When interstitial O in Ti2CN (I41/amd) (most stable site, O takes a site of N and pushes that atom out, O next to 6 Ti and 1 C, one N atom moved from its own site to a site of C, host C displaced off the lattice sites) is calculated with r²SCAN, the shortest O-Ti distance is 2.06 Å, the shortest O-C distance is 2.41 Å and the distance of O from the nearest ideal N site (a vacated one) is 0.27 Å.